Simulation summary

At the r²SCAN level, the point defect v_V^{0} in orthorhombic BaV2O6 (barium metavanadate) (space group C222) (V-rich) shows an energy of formation of 11.1 eV.